Calculated properties

compound	symmetry	case	functional	remark	energy of formation [eV]
As2Ga6PSb3	#1	neutral Ga monovacancy (V_Ga) (site 6 of 6), 24-atom cell, from the pure elements	DFT-r2SCAN	-	2.69
CGe7	#44	neutral C-on-Ge antisite (C_Ge) (site 2 of 7), 32-atom cell, C-rich	r2SCAN+rVV10	-	2.54
ThTl2F6	P-62m	neutral Tl interstitial, 27-atom cell, from the pure elements	DFT-r2SCAN	doubtful: the cell, or its vacuum, may be too small for this result	1.91
Cd4HgSSe4	#44	neutral Cd monovacancy (V_Cd) (site 2 of 4), 30-atom cell, from the pure elements	r2SCAN+rVV10	-	3.97